Simulation summary

Compound  Symmetry  Method  Result
MgCu₂Al  P6₃/mmc  r²SCAN  width of the hyperbolic range of photon energy 0.23 eV; chroma C* 11; lightness L* 87; redness a* -8; yellowness b* 8; least plasma energy over polarisations 6.12 eV
Ti₅ZnSb₃  P6₃/mcm  r²SCAN  width of the hyperbolic range of photon energy 0.00 eV; chroma C* 8; lightness L* 74; redness a* -1; yellowness b* 8; least plasma energy over polarisations 2.26 eV
KZr₃AsS₄  P2/m  r2SCAN+rVV10  width of the hyperbolic range of photon energy 0.75 eV; chroma C* 15; lightness L* 49; redness a* -4; yellowness b* -15; least plasma energy over polarisations 0.04 eV
NbNi6Te2  I4mm  r²SCAN  width of the hyperbolic range of photon energy 0.00 eV; chroma C* 3; lightness L* 80; redness a* 2; yellowness b* 2; least plasma energy over polarisations 2.03 eV
CrB-type CaSi  -  r²SCAN  width of the hyperbolic range of photon energy 0.00 eV; chroma C* 6; lightness L* 69; redness a* -5; yellowness b* -3; least plasma energy over polarisations 1.91 eV
Sr₃Tl  Pm3̄m  r²SCAN  width of the hyperbolic range of photon energy 0.00 eV
Li₂Cd₂In  P4/mbm  r²SCAN  width of the hyperbolic range of photon energy 0.00 eV; chroma C* 3; lightness L* 92; redness a* -2; yellowness b* 1; least plasma energy over polarisations 6.15 eV
TlAg₄Te₄  C2/m  r2SCAN+rVV10  width of the hyperbolic range of photon energy 1.82 eV; chroma C* 12; lightness L* 70; redness a* 6; yellowness b* 10; least plasma energy over polarisations 0.49 eV
Na₃Li₂Bi₄  I4/mmm  r2SCAN+rVV10  width of the hyperbolic range of photon energy 1.85 eV; chroma C* 8; lightness L* 88; redness a* -4; yellowness b* 7; least plasma energy over polarisations 0.79 eV
InTiS₂  R3̄m  r2SCAN+rVV10  width of the hyperbolic range of photon energy 0.12 eV; chroma C* 8; lightness L* 79; redness a* -1; yellowness b* 8; least plasma energy over polarisations 2.48 eV
pyrite-type PdSb₂  -  r²SCAN  width of the hyperbolic range of photon energy 0.00 eV; chroma C* 1; lightness L* 84; redness a* 1; yellowness b* 0.00; least plasma energy over polarisations 2.92 eV
NbMoS3  P21/m  r²SCAN  width of the hyperbolic range of photon energy 0.41 eV; chroma C* 2; lightness L* 67; redness a* 2; yellowness b* 0.00; share of sunlight that a flat surface absorbs 57 %
RbPt₂  Fd3̄m  r²SCAN  width of the hyperbolic range of photon energy 0.00 eV; chroma C* 4; lightness L* 83; redness a* -3; yellowness b* 2; least plasma energy over polarisations 4.80 eV
MgZr₂S₃  P3̄m1  r²SCAN  width of the hyperbolic range of photon energy 0.77 eV; chroma C* 9; lightness L* 73; redness a* 5; yellowness b* 7; least plasma energy over polarisations 1.41 eV
ZrPtSb  F4̄3m  r²SCAN  width of the hyperbolic range of photon energy 0.00 eV; chroma C* 13; lightness L* 68; redness a* -4; yellowness b* -13; least plasma energy over polarisations 3.58 eV
Ni₆SnSe₂  I4̄m2  r2SCAN+rVV10  width of the hyperbolic range of photon energy 0.00 eV; chroma C* 10; lightness L* 82; redness a* 0.00; yellowness b* 10; least plasma energy over polarisations 2.45 eV
BaMgGa₃  I4̄m2  r²SCAN  width of the hyperbolic range of photon energy 0.00 eV; chroma C* 2; lightness L* 80; redness a* 0.00; yellowness b* -2; least plasma energy over polarisations 3.25 eV
Th₂Zn₁₇  R3̄m  r²SCAN  width of the hyperbolic range of photon energy 0.00 eV; chroma C* 2; lightness L* 86; redness a* -2; yellowness b* 1; least plasma energy over polarisations 3.79 eV
Ca₂Mg₂Pd  I4/mmm  r²SCAN  width of the hyperbolic range of photon energy 0.00 eV; chroma C* 0.00; lightness L* 88; redness a* 0.00; yellowness b* 0.00; least plasma energy over polarisations 5.29 eV
CaPd₂In  Fm3̄m  r²SCAN  width of the hyperbolic range of photon energy 0.00 eV; chroma C* 17; lightness L* 80; redness a* 4; yellowness b* 17; least plasma energy over polarisations 6.93 eV
PtTe  R-3m  r2SCAN+rVV10  width of the hyperbolic range of photon energy 0.00 eV; chroma C* 7; lightness L* 83; redness a* -2; yellowness b* 6; least plasma energy over polarisations 5.08 eV
LiGe  P4/mmm  r²SCAN  width of the hyperbolic range of photon energy 1.34 eV; chroma C* 16; lightness L* 93; redness a* -3; yellowness b* 16; least plasma energy over polarisations 7.03 eV
BaCd₅Zn₂  Immm  r²SCAN  width of the hyperbolic range of photon energy 0.00 eV; chroma C* 2; lightness L* 85; redness a* 1; yellowness b* 2; least plasma energy over polarisations 5.17 eV
α-NbPd₃  -  r²SCAN  width of the hyperbolic range of photon energy 0.00 eV; chroma C* 9; lightness L* 79; redness a* 3; yellowness b* -8; least plasma energy over polarisations 3.60 eV